compound; symmetry; method; bulk modulus [GPa]
Zr4Ti3HfO4; P3m1; r²SCAN; 178